K2AcBiSe4 (P2/m) by PET-MAD-S 1.6 (machine-learned potential) => shear modulus (Hill average) 19.81 GPa, Young's modulus (Hill average) 49.29 GPa, Poisson's ratio (Hill average) 0.244, longitudinal speed of sound in a polycrystal 3.324 km/s, transverse speed of sound in a polycrystal 1.934 km/s, elastic Debye temperature 200.1 K
VHf2SSe5 (Cm) by DFT (LDA) => net magnetic moment 0.12 μB/atom